- amorphous phase of InGaZnO4 (270 K/ps quench), O atom (bonded to 1 In, 1 Ga and 2 Zn; 3.41 Å from the defect) at interstitial H (charge -1; as H on metal; nearest metals Zn at 1.7 Å, In at 1.8 Å, Ga at 2.5 Å, Zn at 3.3 Å and Zn at 3.3 Å): r2SCAN meta-GGA (remark: not checked against measurements; a learned potential made the glass; usually not the lowest form at this charge; without the cell's charged background, about 0.2 eV higher per unit of positive charge; with the core hole its sign may differ) O 1s binding energy shift without final-state effects, relative to the O average in the defect-free film 0.35 eV, change in the atom's initial-state O 1s binding energy on introducing the defect 0.10 eV